- P substituting for Si at the Σ5 (310)[001] symmetric tilt grain boundary in fluorite NiSi2, 1 solute atom per 0.92 nm²: PBEsol (remark: not checked against measurements) segregation energy from a substitutional site in bulk NiSi2 (negative if bound) (most stable site) -0.75 eV